## [Co(C<sub>4</sub>H<sub>4</sub>NO<sub>2</sub>)(H<sub>2</sub>O)<sub>5</sub>]⁺(aq), octahedral, quartet, ligand bound by 1 amide N; ligand, in any protonation state: succinimidate
ωB97M-V/SMD//B3LYP-D4 with no outer waters results
partial charge on Co from IAO population analysis: 1.41 e
intrinsic atomic orbital charge on the succinimidate ligand: -0.65 e
average intrinsic atomic orbital (IAO) charge per coordinated water molecule: 0.05 e
IAO partial charge of the most positively charged hydrogen atom: 0.432 e
atomic spin population of cobalt: 2.79

## aqueous-phase [Co(OH)<sub>4</sub>(H<sub>2</sub>O)<sub>2</sub>]−, S = 0 state in an octahedral environment
ωB97M-V/SMD//B3LYP-D4 with no outer waters results
partial charge on Co from IAO population analysis: 1.44 e
average intrinsic atomic orbital (IAO) charge per coordinated water molecule: 0.11 e
average IAO charge per hydroxide ligand: -0.67 e
IAO partial charge of the most positively charged hydrogen atom: 0.425 e

## [Co(C<sub>2</sub>H<sub>6</sub>O<sub>7</sub>P<sub>2</sub>)(H<sub>2</sub>O)<sub>4</sub>]⁺(aq), octahedral, singlet, ligand bound by 2 phosphoryl O, protonated at alcohol O and phosphoryl O ×2; ligand, in any protonation state: 1-hydroxyethane-1,1-diphosphonate
ωB97M-V/SMD//B3LYP-D4 with no outer waters results
partial charge on Co from IAO population analysis: 1.50 e
intrinsic atomic orbital charge on the 1-hydroxyethane-1,1-diphosphonate ligand: -1.19 e
average intrinsic atomic orbital (IAO) charge per coordinated water molecule: 0.17 e
IAO partial charge of the most positively charged hydrogen atom: 0.453 e

## neutral complex [Co(C<sub>2</sub>H<sub>3</sub>O<sub>2</sub>)(OH)(H<sub>2</sub>O)<sub>4</sub>] in water, octahedral, quartet, ligand bound by 1 carboxyl O; ligand, in any protonation state: acetate
ωB97M-V/SMD//B3LYP-D4 with no outer waters results
partial charge on Co from IAO population analysis: 1.39 e
intrinsic atomic orbital charge on the acetate ligand: -0.77 e
average intrinsic atomic orbital (IAO) charge per coordinated water molecule: 0.04 e
IAO charge on the hydroxide ligand: -0.79 e
IAO partial charge of the most positively charged hydrogen atom: 0.427 e
atomic spin population of cobalt: 2.78